First-principles data

crystal, symmetry, case, theory, remark, energy of formation [eV/atom], observed
trigonal Sc1 Se3 Si1, "P-31m, No. 162", -, r2SCAN+D3(BJ)+SOC, -, -1.22, -
tetragonal Cd2 Mg1 Se4 Zn1, "P-42m, No. 111", -, PET-MAD-S 1.6 (machine-learned potential), -, -0.96, -
cubic Bi3 Ga4 Sb1, "P-43m, No. 215", -, r2SCAN meta-GGA, -, -0.07, -
VMo3SSe7, Pm, -, TM, doubtful: it includes the strain energy of another functional's geometry, -0.76, -
cubic Ir7 Sn1, "Fm-3m, No. 225", -, DFT (PBEsol), -, 0.01, -
rhombohedral Ag1 Ga1 S2, "R-3m, No. 166", -, DFT (PBEsol), -, -0.39, "Ag1 Ga1 S2 (I-42d): formation enthalpy = -302.8 kJ/mol (298 K, EMF)"
orthorhombic Ba4 Br1 Ge1 I1 Te1, "Imma, No. 74", "ordering with Imma symmetry, 100% of pairs unlike", r2SCAN meta-GGA, -, -1.72, -
MgHg3Se3Te, Pmm2, -, DFT-LDA, doubtful: it includes the strain energy of another functional's geometry, -0.32, -
cubic Hf3 Pd1, "Pm-3n, No. 223", -, DFT (PBEsol), -, -0.29, -
monoclinic Hf1 Nb1 Te8 Zr2, "C2/m, No. 12", -, r2SCAN+rVV10, -, -0.88, -
rhombohedral Co1 F6 Ga1, "R-3, No. 148", -, r2SCAN meta-GGA, -, -2.48, -
trigonal Pt2 S1 Se5 V1, "P3m1, No. 156", -, rev-vdW-DF2, -, -0.49, -